When gaseous TeO2F (name: fluorodioxotellurium) is calculated with B2GP-PLYP-D3(BJ)//ωB97X-D3(BJ), the adiabatic electron affinity Eea is 4.45 eV. When AlN in the flat-layer P6_3/mmc-type hexagonal structure (planarity imposed), 25% of cation sites occupied by Er (fully relaxed, single Al36Er12N48 SQS) is calculated with HSE06 on r2SCAN+rVV10 geometries (remark: not checked against measurements), the total energy relative to the wurtzite structure is 225.5 meV per formula unit. We ran r2SCAN-D4/SMD//B3LYP-D4 on aqueous Si-O scission with HCl as the etching species (Si(OSiH3)3-OH cluster for SiO2) (extra explicit H2O: 3, etchant: 1 mol/L, preassociated, pathway: direct, no adduct) (remark: this method missed its lab check) and found that its relative Gibbs energy of the pre-reactive complex (25 °C, separated reactants as zero) is 19.0 kJ mol⁻¹, its G_rel of the TS (Si–Cl formation + Si–O scission + 2 H transfers, 25 °C, zero at isolated reactants) is 88.9 kJ mol⁻¹ and its ΔG of the product complex vs. separated reactants (25 °C) is 64.8 kJ mol⁻¹. We ran RPBE ΔSCF on r2SCAN+rVV10 geometries on a C atom (bonded to 2 O and C, and to Si of the surface) of intact adsorbed CF3COOH on bare C54-TiSi2(001) (coverage 0.64 per nm²) (remark: not checked against measurements; the thin slab distorts; the surface is metastable, as it has a lower form) and found that its C 1s CLS (reference: C bonded to 2 O and C in CF3COOH gas, adsorbate-free surface WF added) is -4.78 eV. We ran PBE0-D3(BJ)//ωB97X-D3(BJ) on the gas-phase dissociation SF5 → SF4 + F (remark: not checked against measurements) and found that its bond strength (BDE, 0 K) is 1.77 eV. We ran binary-encounter-Bethe (BEB) theory on Hartree-Fock orbitals with an ωB97M-V threshold on gaseous SbCl2(NMe2) (name: dichloro(dimethylamido)antimony) (remark: not checked against measurements) and found that its kiz (Maxwellian, Te = 2 eV) is 4.6e-16 m³/s, its kiz (Maxwellian, Te = 3 eV) is 3.7e-15 m³/s, its kiz (Maxwellian, Te = 5 eV) is 2.4e-14 m³/s and its kiz (Maxwellian, Te = 10 eV) is 1.2e-13 m³/s. When the reaction [C4H10O3P]* + HfI4 → I* + [C4H10O3P]HfI3* at a full inhibitor layer of butylphosphonic acid (bound by BuPO3H2 → PC4H10O3* + ½ H2; 5.7 per nm²), less one molecule per cell, on bare Ru(0001) surface (A = 1.57 nm², P = 10 Pa) is calculated with transition-state theory on r2SCAN+rVV10 (remark: not checked against measurements; from a constrained structure, not a true saddle; includes a rearrangement of the surface; the reference layer relaxed to a lower form; the top may be a constrained point on the way into the layer; with estimated vibrations), the Arrhenius activation energy of the reaction from the adsorbed state at 250 °C is 1.44 eV, the log10 of the pre-exponential factor for the reaction from the adsorbed state in s⁻¹ at 250 °C is 13.4, the lg(k/s⁻¹) for the reaction starting from the adsorbed state, 250 °C is -0.5 and the log10 γ (γ = reaction probability per collision) at 250 °C is -14.5. When interstitial O at the coincidence interface of B20 CoSi(001) with TiN(001) (one solute per 0.77 nm² of interface, lattice-matched at 4:9 surface cells with a 0° twist, mismatch strain of -2.4% and -2.4% taken up by TiN) is calculated with PBEsol (remark: the same calculation in r2SCAN missed its lab check; an idealized interface, with no sites tried inside the TiN; the interface was relaxed in a higher electronic state), the Rice-Wang ΔW_sep per solute, solute retained on the cleaved CoSi surface (< 0 embrittling) is -0.43 eV.